BaSrZrMnO₆ (space group F4̄3m); WC (remark: not the ground state; doubtful: it includes the strain energy of another functional's geometry); mixing energy relative to Sr₂ZrMnO₆ and Ba₂ZrMnO₆ in the Fm3̄m structure: 5.035 meV/atom